## Mg3Ti2O7 in P-1
r²SCAN results
density: 3.48 g/cm³
energy above competing phases: 65 meV/atom
cohesive energy: 6.00 eV/atom

## LuBiCl6 in P21/m
r2SCAN+D4 results
density: 4.98 g/cm³

## YCoGa2 in Cmcm
PBE results
net moment: 0.00 μB per atom

## Ag9FeO10 in C2/m
r2SCAN+U results
largest atomic moment: 4.00 μB
magnetisation: 0.00 T
size of the spin polarisation at Fermi level: 0.0 %
lead of parallel spins over the best other order: -28 meV per magnetic atom

## EuSO4 in Pnma
r²SCAN results
volume: 12.8 Å³ per atom

## YFeO3 in Pnma
r2SCAN+rVV10 results
largest atomic moment: 3.69 μB
magnetisation: 0.00 T
lead of parallel spins over the best other order: -212 meV per magnetic atom
observed: saturation magnetisation 0.0105 T (orthoferrite, single crystal)

## Gd2SbO4Cl in I4/mmm
r2SCAN+rVV10 results
net moment: 0.88 μB per atom

## Co3Ni in Pm-3m
r²SCAN results
largest atomic moment: 1.99 μB
magnetisation: 1.71 T
size of the spin polarisation at Fermi level: 67 %
lead of parallel spins over the best other order: 172 meV per magnetic atom

## LiLaS2 in R-3m
r2SCAN+rVV10 results
energy of formation: -2.09 eV per atom

## Ba2LaVO6 in Cmc21, spin polarization neglected
r²SCAN results
energy of formation: -3.21 eV per atom

## Rb2ZrF6 in P-3m1
DD-r2SCANH with spin-orbit coupling results
calculated band gap: 12.80 eV

## ordered PBr0.5Cl3.5 in Cm
r2SCAN+D4 results
net moment: 0.00 μB per atom